| compound | symmetry | functional | remark | magnetic moment [μB/atom] |
|---|---|---|---|---|
| Ba6Sb4O9 | P3m1 | r2SCAN | - | 0.00 |
| Pb2AlSbO6 | Fm-3m | r²SCAN+rVV10 | - | 0.00 |
| tetragonal Lu2O2ICl | P4mm, tetragonal | r²SCAN+rVV10 | - | 0.00 |
| cubic ReTeS | F-43m, cubic | r²SCAN+rVV10 | - | 0.00 |
| rhombohedral La2PCl2 | R-3m, rhombohedral | vdW-DF3-opt2 | - | 0.00 |
| hexagonal ScAlN2 | P6_3mc, hexagonal | HSE06 | - | 0.00 |
| tetragonal TlCuBeSe2 | I-4m2, tetragonal | r²SCAN+rVV10 | - | 0.00 |
| hexagonal caesium platinide | P6_3/mmc, hexagonal | PBE | - | 0.00 |
| trigonal CsCo3O6 | P-31m, trigonal | r²SCAN+U | - | 0.00 |
| tetragonal UScSi | P4/nmm, tetragonal | r2SCAN | the magnetic order is undecided | 0.00 |
| tetragonal SrYPd2 | P4/mmm, tetragonal | LDA | - | 0.00 |
| orthorhombic copper aluminum telluride | Pmc2_1, orthorhombic | r²SCAN+D4 | - | 0.00 |
| cubic Ba2BiTaO6 | Fm-3m | r2SCAN | - | 0.00 |
| BaNb2O6 | Pbam | r²SCAN+rVV10 | - | 0.00 |
| Co2NiGa3 | P21/m | r2SCAN | - | 0.31 |
| monoclinic Ba5Ta2O10 | C2/m, monoclinic | r2SCAN | - | 0.00 |
| orthorhombic CaPd6Bi | Pmma, orthorhombic | r2SCAN | - | 0.00 |
| hexagonal FrGaF4 | P-62m, hexagonal | r2SCAN | - | 0.00 |
| cubic double perovskite barium yttrium tantalate | - | r2SCAN | - | 0.00 |
| monoclinic rubidium germanium trichloride | P2_1/m, monoclinic | r²SCAN+rVV10 | - | 0.00 |
| W3ReB4 | Imm2 | r2SCAN | - | 0.00 |
| monoclinic Tb2Mo2C3 | C2/m, monoclinic | r2SCAN | 4f moments left out | 0.00 |
| rhombohedral TlCu3Se2 | R3m, rhombohedral | r2SCAN | - | 0.00 |
| L10 PtZn | P4/mmm, tetragonal | r2SCAN | - | 0.00 |
| tetragonal SrYAsS | P4/mmm, tetragonal | r2SCAN | - | 0.00 |
| tetragonal Pd5CdAs | P4/mmm, tetragonal | r2SCAN | - | 0.00 |
| tetragonal Th2N2Te | I4/mmm, tetragonal | r2SCAN | - | 0.00 |
| rhombohedral hafnium chloronitride | R-3m, rhombohedral | r²SCAN+rVV10 | - | 0.00 |
| orthorhombic K3Cd2F7 | Cmc2_1, orthorhombic | r²SCAN+rVV10 | - | 0.00 |
| chalcopyrite silver indium diselenide | I-42d, tetragonal | r²SCAN+rVV10 | - | 0.00 |
| monoclinic Ca2(O2)Cl2 | C2/m, monoclinic | r²SCAN+rVV10 | - | 0.00 |
| monoclinic Sr2IrTaO6 | C2/m, monoclinic | r2SCAN | - | 0.00 |